First-principles data

According to M06-SX, Al5P4Sb [Imm2] (on the lattice of Ga5P4Sb) has a calculated minimum vertical band gap of 1.135 eV.
At the PET-OMat-S (machine-learned potential) level, Rh2Cu3 intermetallic [I4/mmm] (at 16 GPa) shows a lowest zone-centre optic mode frequency (negative when imaginary) of 111.2 1/cm.